Computed values

r2SCAN predicts that an extra Sb atom in amorphous Si3N4 (charge 0, mean over cells' lowest sites) (remark: a learned potential made the glass; charge or spin leaves the guest in some cells; the guest binds to a flaw of the glass in some cells) has a Bader effective charge of Sb, positive for electron loss of 0.71 e.
r2SCAN gives Sb diffusing by the vacancy mechanism in tantalum disilicide (P6222) (on the Si sublattice, in a pair with one Si vacancy) a q_Bader(Sb) at the transition state of -0.44 e, a transition-state antimony magnetic moment of 0 μB, a relaxation volume at the saddle point of 10.3 Å³, a closest Sb-Ta contact in the saddle-point configuration of 2.66 Å and a closest Sb-Si contact in the saddle-point configuration of 2.68 Å.
r2SCAN gives Sb_Nb in niobium nitride (P-6m2) a QTAIM atomic charge q(Sb) of 0.92 e, a local magnetic moment on Sb of 0 μB, a V_rel of 5.2 Å³, a shortest Sb-N interatomic distance of 2.38 Å and a shortest Sb-Nb interatomic distance of 2.91 Å.
r2SCAN gives Sb_C in tantalum carbide (Fm-3m) a QTAIM atomic charge q(Sb) of -0.85 e, a local magnetic moment on Sb of 0 μB, a V_rel of 21.0 Å³, a shortest Sb-Ta interatomic distance of 2.53 Å and a shortest Sb-C interatomic distance of 3.17 Å.
r2SCAN predicts that Sb_Ir substitutional defect in amorphous Ir45Ta55 (site-averaged) (remark: a learned potential made the glass) has a Bader effective charge of Sb, positive for electron loss of -0.16 e, a V_Bader(Sb) of 18.8 Å³, a magnetic moment of Sb of 0 μB and a separation of the antimony atom from its closest neighbor of 2.62 Å.
r2SCAN gives the Sb_Ge-F_O associate in rutile germanium dioxide (charge 0, atom: Sb with 5 O at 2.02 to 2.16 Å and 1 F at 2.35 Å, part of the defect) a Sb Bader charge q (ground state) of 2.23 e.
r2SCAN gives Sb on N's site in ZrN (Fm-3m) a QTAIM atomic charge q(Sb) of -1.39 e, a local magnetic moment on Sb of 0 μB, a V_rel of 24.3 Å³, a shortest Sb-Zr interatomic distance of 2.57 Å and a shortest Sb-N interatomic distance of 3.29 Å.
r2SCAN (VASP) gives Sb substituting for N at an intrinsic stacking fault (ISF) on (111) in aluminum nitride (F-43m) (charge state 0) a Bader charge on Sb at the site closest to the fault plane of -2.1 e, a d_min(Sb–Al) at the site closest to the fault plane of 2.352 Å, an off-center displacement of Sb at the site closest to the fault plane of 0.03 Å, a Bader charge of Sb far from the fault of -2.1 e, a minimum Sb–Al distance far from the fault plane of 2.346 Å and an off-center displacement of Sb far from the fault of 0.02 Å.